DFT results

LDA predicts that Sr2In2O5 (I-42m) has an electron band mass of 0.29 m_0.

r2SCAN+D3(BJ) predicts that PtS₆Zr₂ (P3̄m1, trigonal) has an electron band mass of 0.63 m_0.

WC gives IrNbPb (F4̄3m, cubic) an electron band mass of 0.24 m_0.

PBEsol predicts that CaAg2Se2 (P-3m1) has an electron band mass of 0.08 m_0.

r2SCAN gives GeS₅Sr₄ (I4, tetragonal) (remark: doubtful) an electron band mass of 0.45 m_0.

PBEsol predicts that Ra₃S₄Sr (Cmmm, orthorhombic) (remark: doubtful) has an electron band mass of 0.45 m_0.

r2SCAN predicts that CdMgP₄Sn₂ (I4̄, tetragonal) has an electron band mass of 0.12 m_0.

HLE16 predicts that Fr2CaZnI6 (P-3m1) (remark: doubtful) has an electron band mass of 0.93 m_0.

LDA gives AlO₆ScY₂ (C2/m, monoclinic) an electron band mass of 0.94 m_0.

r2SCAN predicts that GaLiPtTi (F4̄3m, cubic) has an electron band mass of 0.76 m_0.

r2SCAN predicts that Mg₂Se₄TeZn₃ (Imm2, orthorhombic) has an electron band mass of 0.16 m_0.

r2SCAN predicts that AlIn₂N₄Sc (C2/m, monoclinic) has an electron band mass of 0.21 m_0.

PBEsol predicts that CGa₂O (P4̄m2, tetragonal) has an electron band mass of 0.16 m_0.

GLLB-SC gives Cd₂HgSe₄Zn (Pmm2, orthorhombic) an electron band mass of 0.06 m_0.

rVV10 gives N2H8AtCl (F-43m) an electron band mass of 0.28 m_0.

BEEF-vdW predicts that GaN₈Sc₆Y (Cmmm, orthorhombic) has an electron band mass of 0.25 m_0.

optPBE-vdW predicts that copper niobate (CuNb₂O₆) (P1̄, triclinic) (remark: not the ground state; doubtful: the gap is so narrow that the bands may be inverted) has an electron band mass of 2.04 m_0.

HISS gives Cr₃Rb₃S₄Se₂ (P1, triclinic) (remark: doubtful) an electron band mass of 0.50 m_0.

r2SCAN predicts that lithia (Li₂O) (Fm3̄m, cubic) (under uniaxial strain of +4.5% in the [111] direction, other dimensions fixed) has an electron band mass of 0.53 m_0.

MGGAC predicts that K₂Mg₂PSb (P4mm, tetragonal) has an electron band mass of 0.37 m_0.

PBEsol predicts that CuK₄O₂STl (P4/mmm, tetragonal) has an electron band mass of 0.44 m_0.

GLLB-SC gives Hf₂SSe₅Sn (P3m1, trigonal) an electron band mass of 0.47 m_0.

HSE06 predicts that F₈InLi₅ (I4̄m2, tetragonal) has an electron band mass of 0.77 m_0.

PBEsol gives ScInN2 (R-3m) an electron band mass of 0.41 m_0.

optB88-vdW gives Ge₃Mg₄N₈Si (P1, triclinic) an electron band mass of 0.29 m_0.

LDA predicts that BaHMgSb (P3m1, trigonal) has an electron band mass of 0.29 m_0.

r2SCAN+rVV10 gives Co₄P₄SSe₃ (R3, rhombohedral) an electron band mass of 4.09 m_0.

r2SCAN predicts that BeCd₄S₂Se₃ (Imm2, orthorhombic) has an electron band mass of 0.15 m_0.

WC gives AuLu₃O₆ (P1̄, triclinic) an electron band mass of 1.51 m_0.

SCAN+rVV10 gives Cd4Zn2SeS3Te2 (C2) an electron band mass of 0.11 m_0.

vdW-DF-cx gives Cl₂PtS₂ (C2/m, monoclinic) (remark: doubtful) an electron band mass of 0.51 m_0.

r2SCAN-L gives HfSn2GeO8 (Pmmm) an electron band mass of 0.27 m_0.